DFT results

Within rev-vdW-DF2, rhombohedral In$_3$GaSe$_2$S$_2$ [No. 160] is found to have a heat of formation of -0.55 eV per atom. Within DFT (PBEsol), cubic FeRuRhGe [No. 216] is found to have a mean atomic volume of 13.1 Å³ per atom. MnRhPtZn [F-43m] was studied in PET-OMat-S (machine-learned potential) (remark: without LO-TO splitting), where its top zone-centre optical mode equals 220 cm^-1. Within hybrid DFT (HSE06), monoclinic TeS$_2$ [No. 5] (at 4 GPa) is found to have a calculated E$_g$ (direct) of 1.550 eV. monoclinic Ta$_2$AlGaB$_2$ [No. 6] was studied in hybrid DFT (HSE06), where its calculated band gap E$_g$ equals 0.00 eV. Within DFT (PBEsol), YInCu2Te4 [P2/m] is found to have a bulk modulus K of 42 GPa. cubic IrRh$_3$In$_4$ [No. 229] was studied in r²SCAN+SOC, where its mean atomic volume equals 16.5 Å³ per atom. cubic ScCuIn [No. 216] (on the lattice of ScZnIn) was studied in hybrid DFT (HSE06), where its DOS within ~0.2 eV of E$_F$ equals 0.868 states/eV per atom and its average Fermi velocity equals 3.629 10⁵ m/s. β1-Cu3Al [Fm-3m] (+1.5% uniaxial strain along [111]) was studied in hybrid DFT (HSE06) (remark: without LO-TO splitting), where its top zone-centre optical mode equals 283 cm^-1. D019 Fe$_3$Ga (+1.6% uniaxial strain along [0001]) was studied in hybrid DFT (HSE06) (remark: doubtful; without LO-TO splitting), where its top zone-centre optical mode equals 285 cm^-1. Within PET-OMAD-S (machine-learned potential), NbRu5 [P-62m] is found to have a G$_{VRH}$ of 130.6 GPa, a polycrystalline Young's modulus (Hill) of 339.9 GPa, a C11 of 451.9 GPa, a C12 of 197.1 GPa, a C13 of 189.2 GPa and a C33 of 517.9 GPa. tetragonal Rb$_2$ScCl$_5$ [No. 123] (on the lattice of Cs2ScCl5) was studied in hybrid DFT (HSE06), where its calculated E$_g$ (direct) equals 5.075 eV. Within DFT (PBEsol), monoclinic CdZn$_3$Se$_2$Te$_2$ [No. 6] is found to have a heat of formation of -0.50 eV per atom. Within hybrid DFT (HSE06), tetragonal BeCdSi$_2$As$_4$ [No. 82] is found to have a mean atomic volume of 21.3 Å³ per atom. Within DFT (PBEsol), tetragonal ordered Mg$_{0.5}$Zn$_{0.5}$Ti [No. 99] (remark: doubtful: two programs disagree under PBEsol) is found to have a ρ × λ parallel to the c axis of 13.49 10⁻¹⁶ Ω m². Within MACE-MPA-0 (machine-learned potential), rhombohedral ordered Hg$_{0.2}$Zn$_{0.8}$Te [No. 160] (+1.5% uniaxial strain along [1-100]) is found to have a mean atomic volume of 31.4 Å³ per atom.